Computed values

r2SCAN meta-GGA gives TbScAgGa3(10-13) surface in P3m1 a surface energy of 1.35 J/m².
r2SCAN meta-GGA predicts that TaCo2B2(114) surface in I4/mmm (non-spin-polarized) has a surface energy of 3.29 J/m².
r2SCAN+rVV10 gives Ag5Te3(312) surface in I4/mcm a surface energy of 0.35 J/m².
r2SCAN meta-GGA gives LaCoNi4(130) surface in Cmmm a surface energy of 1.84 J/m².